Task: estimate the r²SCAN result for YScAgZn (space group F-43m).
Answer: nearest neighbours (Sc–Ag) 3.03 Å, nearest neighbours (Y–Ag) 3.03 Å and nearest neighbours (Y–Zn) 3.03 Å

Q: What does r²SCAN+rVV10 give for C26H18N6PtS4 (space group P-1)?
A: The nearest neighbours (C–H) is 1.08 Å, the nearest neighbours (C–N) is 1.16 Å, the nearest neighbours (C–C) is 1.37 Å, the nearest neighbours (C–S) is 1.73 Å and the nearest neighbours (Pt–S) is 2.28 Å.

Task: estimate the r²SCAN result for Mg2Pd3Cu3 (space group Pmmm).
Answer: plasma frequency 5.47 eV, rms Fermi velocity 8.81 ×10⁵ m/s, resistivity times mean free path 15.4 ×10⁻¹⁶ Ω m², lowest plasma frequency 5.22 eV, highest plasma frequency 5.76 eV and resistivity times mean free path along best axis 14.2 ×10⁻¹⁶ Ω m²

Task: estimate the r²SCAN result for Ti₃Nb₂Si₄ (space group No. 14).
Answer: mean Bader basin volume (Ti) 10.1 Å³, mean Bader basin volume (Nb) 15.6 Å³ and mean Bader basin volume (Si) 18.6 Å³

Task: estimate the r²SCAN+U result for BaMo2(P2O7)2 (space group C2/c).
Answer: hole mass (along c) 2.9 m_e and hole mass (along b) 30 m_e

Task: estimate the HSE result for Ag₄TiS₅ (space group No. 79).
Answer: computed least direct gap 0.56 eV, computed band gap with spin-orbit coupling 0.41 eV and computed least direct gap with spin-orbit coupling 0.56 eV

Q: What does HSE give for YBi₇Ti₆O₂₄ (space group No. 1)?
A: The computed least direct gap is 3.94 eV, the computed band gap with spin-orbit coupling is 3.25 eV and the computed least direct gap with spin-orbit coupling is 3.54 eV.

Task: estimate the r²SCAN+rVV10 result for Sr2Ge2Bi (space group P4/mbm).
Answer: width of hyperbolic range 0.14 eV and mean interband ε2 from 800 to 2500 nm 20

Q: What does r²SCAN+rVV10 give for RbNiNpS₃ (space group No. 11)?
A: The volume is 25.7 Å³ per atom.

Task: estimate the r²SCAN+U result for W₃O₆(P₂O₇) (space group No. 11).
Answer: density 5.44 g/cm³

Task: estimate the r²SCAN+rVV10 result for CoPtTe4 (space group C2/m).
Answer: interband ε2 (3 eV) 12 and interband ε2 (5 eV) 6.8

Q: What does r²SCAN+rVV10 give for Cd4GeSe6 (space group Cc)?
A: The energy of formation is -0.61 eV per atom.

Task: estimate the r²SCAN result for LaScNi2P2 (space group P-3m1) (remark: metallic, and in good metals electrons carry most of the heat).
Answer: bulk over shear modulus 2.07, longitudinal sound speed 5.92 km/s, transverse sound speed 3.21 km/s, mean sound speed 3.58 km/s, Debye temperature 417 K and minimum lattice thermal conductivity 1.0 W/(m K)

Q: What does r²SCAN give for Ni6GaAl5 (space group Cmmm)?
A: The unscreened plasma energy of free electrons is 6.94 eV, the least unscreened plasma energy over polarisations is 6.85 eV, the lowest plasmon is 18.06 eV, the sunlight absorbed by an opaque piece is 38 %, the daylight through a 10 nm film is 43 % and the width of hyperbolic range is 0.00 eV.

Task: estimate the r²SCAN result for Zr₂ZnIn (space group No. 123).
Answer: mean Bader basin volume (Zr) 17.6 Å³, mean Bader basin volume (Zn) 20.0 Å³ and mean Bader basin volume (In) 25.3 Å³

Task: estimate the r²SCAN result for BaMnPdAs2 (space group I-4m2).
Answer: electrons per atom (filled shells, As 4s) 1.7, band centre from the Fermi level (filled shells, As 4s) -11.13 eV, electrons per atom (filled shells, As 4p) 4.2 and band centre from the Fermi level (filled shells, As 4p) -3.10 eV